{"formula": "(101) surface of α-cristobalite SiO₂ with a single-silanol density of 4.9 nm⁻²", "case": "O atom (in C13H17HfO4; bonded to 2 O) of the adsorbed product of the step O-Hf(MeCp)2(OMe)* + O3 → O-Hf(MeCp)(OMe)(MeCpO3)* (earlier: Hf(MeCp)2Me(OMe) binds at O-H and loses Me as CH4), surface coverage 0.61 nm⁻²", "xc": "r²SCAN ΔSCF on r²SCAN+rVV10 geometries", "remark": "not checked against measurements; the product may have lower forms", "initial-state part of the O 1s shift (relative to O bonded to 2 O in gaseous O3) [eV]": -4.67}
{"formula": "a-InGaZnO₄", "case": "Ga atom (bonded to 4 O and 1 H; to 4 O without the defect; 1.86 Å from the defect) at an O vacancy holding one H (charge +1; as H on metal; the missing O was bonded to 1 Ga and 2 Zn; nearest metals Zn at 1.9 Å, Zn at 2.1 Å, Ga at 2.1 Å, Zn at 2.8 Å and In at 3.3 Å)", "xc": "r2SCAN", "remark": "such values missed their lab check; a learned potential made the glass; includes a lasting rearrangement of the glass", "⁷¹Ga quadrupolar coupling constant C_Q [MHz]": -16.8, "EFG asymmetry parameter η": 0.67}
{"formula": "O vacancy with added S near the amorphous Al₂O₃/amorphous InGaZnO₄ interface", "case": "d_int = 0.6 Å (in a-Al₂O₃, from interface #1)", "xc": "HISS", "remark": "one site in one model; a lower structure may be missing; includes a wider rearrangement of the stack; its depth differs with its charge; not checked against measurements", "S binding energy with E_F at the valence band edge of a-InGaZnO₄ (free-atom reference, positive = bound) [eV]": 5.21, "S binding energy with E_F at midgap of a-InGaZnO₄ (free-atom reference, positive = bound) [eV]": 1.66}
{"formula": "HCHO adsorbed on hydroxylated m-HfO₂(-111), 2.3 terminal + 2.3 bridging OH nm⁻²", "case": "coverage 0.76 × 10¹⁴ cm⁻², molecular state", "xc": "HSE06-D3//r²SCAN+rVV10", "remark": "not checked against measurements; a bond of the surface opens", "adsorption energy (negative if bound) [eV]": -1.52}
{"formula": "gas-phase reaction As(NHtBu)3 → As(NHtBu)2 + NHtBu", "xc": "ωB97M(2)//PBE0-D3(BJ)", "remark": "not checked against measurements", "ΔH_diss(298 K) of the bond [kJ/mol]": 279.2}
{"formula": "TiO₂ (amorphous)", "case": "one H2 molecule, most stable site in a single supercell, center 2.45 Å from the nearest unperturbed host atom, shortest guest–host distance d(H–O) = 2.14 Å", "xc": "rev-vdW-DF2 on r²SCAN+rVV10 geometries", "remark": "not checked against measurements; a learned potential made the glass", "solution energy E_sol (gas-phase reference, negative = bound) [eV]": 0.18}
{"formula": "otherwise H-covered Si0.75Ge0.25(001)-2×1, strained to the lattice of Si (−1.0%)", "case": "reaction Cl* + H* → HCl(g) (recombinative desorption) at the two atoms of one dimer (Si-Cl and Si-H), 2.36 nm² cell", "xc": "transition-state theory on r²SCAN+rVV10", "remark": "this method missed its lab check on barriers; one random arrangement of the alloy; the products lie above the transition state; the saddle may be that of another motion", "common logarithm of the reaction rate constant over the barrier (s⁻¹) at T = 400 °C": -6.3, "common logarithm of the reaction rate constant over the barrier (s⁻¹) at T = 600 °C": -1.4, "common logarithm of the reaction rate constant over the barrier (s⁻¹) at T = 800 °C": 1.7, "common logarithm of the reaction rate constant over the barrier (s⁻¹) at T = 1000 °C": 3.7}
{"formula": "beta-silicon nitride", "case": "Cr atom occupying a Si lattice site, charge -2, spin 2, about Cs symmetry, nucleus: Cr with 4 N at 1.94 to 2.00 Å, part of the defect and with the most spin", "xc": "r²SCAN on HSE06 geometries", "remark": "transition-metal guests' couplings missed their lab check; the orbital term is left out, and may be large; in a test radical the isotropic part was over 25% off the all-electron value", "⁵³Cr isotropic HFCC a_iso [MHz]": 17.9, "anisotropic hyperfine constant b of ⁵³Cr (A∥ = a + 2b) [MHz]": 5.25}
{"formula": "CH₂CHC* on Co/Si-terminated CoSi(100) precovered with 9.4 SiCl/nm²", "case": "1.17 nm² of surface per periodic cell", "xc": "rev-vdW-DF2", "remark": "the layer rearranges into a higher form than its reference, and a lower one may exist", "net Bader charge of the adsorbate [e]": -1.52, "Δφ on adsorption [eV]": -0.11, "harmonic ν_max of the adsorbate [cm^-1]": 3174}
{"formula": "indium-doped Ga₀.₇₅Sc₀.₂₅N, hexagonal BN-like polymorph with planarity enforced, 12.5% cation-site doping", "case": "zero pressure, one Ga₃₀Sc₁₂In₆N₄₈ SQS", "xc": "r²SCAN+rVV10", "remark": "not checked against measurements", "total energy relative to the wurtzite structure [meV per formula unit]": 247.5}
{"formula": "cyclo-C(CHCH)CHCHCHCH adsorbed on Ir(111)", "xc": "rev-vdW-DF2", "net Bader charge of the adsorbate [e]": -0.34, "adsorbate-induced work function change, one adsorbate per 1.03 nm² [eV]": -1.29, "harmonic ν_max of the adsorbate [cm^-1]": 3102}
{"formula": "Ge", "sg": "Fd-3m", "case": "O on Ge's site at the extrinsic stacking fault on (111), charge 0, relative to its site in the bulk", "xc": "HSE06 on r²SCAN geometries (VASP)", "remark": "not checked against measurements", "relative energy of the site with local cubic stacking at a distance of 1.2 Å from the middle of the fault [eV]": -0.063, "site energy ΔE in a hexagonal (ABA) stacking environment, 2.0 Å from the central plane of the planar defect [eV]": -0.044, "relative energy of the site with local cubic stacking at a distance of 5.3 Å from the middle of the fault [eV]": -0.080}
{"formula": "molybdenum (Mo)", "sg": "No. 229", "case": "Zr substituting for Mo at a ⟨100⟩ edge dislocation, ⟨100⟩(011) slip system, dislocation line along ⟨011⟩, one defect every 8.9 Å along the dislocation", "xc": "RPBE on PBEsol geometries", "remark": "the same calculation in r2SCAN missed its lab check in other metals", "defect–dislocation interaction energy, with attraction counted as positive [eV]": 1.13}
{"formula": "clean (0001) surface of ruthenium", "case": "reaction RuO4 → RuO3* + O* at a full inhibitor layer of (dimethylamino)trimethylsilane (bound by SiMe3(NMe2) → SiC5H14N* + ½ H2; 1.9 per nm²), 10 Pa gas pressure, 1.57 nm² cell", "xc": "transition-state theory on optB88-vdW//r²SCAN+rVV10", "remark": "not checked against measurements; from a constrained structure, not a true saddle; its electronic state is in doubt; the inhibitors move aside, over an unknown barrier; with estimated vibrations", "lg(k_rev/s⁻¹), T = 250 °C": 10.7}
{"formula": "ordered Sc₀.₁₂₅Al₀.₈₇₅N", "sg": "No. 8", "case": "interstitial B atom, atomically ordered alloy", "xc": "G0W0 from r²SCAN + r²SCAN relaxation energies", "remark": "a lower state may be missing; a charge may not be stable; an unsure finite-size correction; the host's gap may be too narrow; not converged with the cell's size; not checked against measurements", "transition level ε(-2/-3) measured from the VBM [eV]": 5.36}
{"formula": "cluster of 5 Ti atoms on adsorbate-free Si(100) in the p(2×2) buckled-dimer reconstruction", "xc": "r²SCAN+rVV10", "remark": "this method missed its lab check; reactions weren't searched for, so a lower one may exist", "ΔE (surface-bond-breaking vs lowest-energy intact configuration) [eV]": -0.64}
{"formula": "cubic yttrium oxide", "sg": "No. 206", "case": "Sn atom occupying an Y lattice site, 8a site, CN = 6 (O), d_avg = 2.28 Å", "xc": "DD-RSH-CAM", "remark": "the carriers may be the host's own; a charge may not be stable; this method missed its lab check", "lowest charge state that is stable [e]": -3}
{"formula": "Cu(111) with adsorbed CHCCHC", "xc": "RPBE//rev-vdW-DF2", "remark": "the same calculation in rev-vdW-DF2 missed its lab check", "reaction energy of formation from gaseous CH₄ and gaseous H₂ [eV]": 8.82}